First-principles data

Q: What does VASP (PBEsol, Makov-Payne) give for Al34Ga14N48:Se?
A: The depth of the transition level between the +1 and −1 charge states is -0.587 eV, the defect correlation energy U is 1.27 eV and the vertical ionization energy of the defect is 0.0774 eV.